Computed values

formula & space group & theory & remark & energy of mixing from MgAg2SiSe4 and MgAg2SiS4 in the Pmn21 structure [meV/atom] \\
\hline
Mg$_2$Ag$_4$Si$_2$SeS$_7$ & Pm, no. 6 & HSE06 hybrid DFT & doubtful: it includes the strain energy of another functional's geometry & 6.803 \\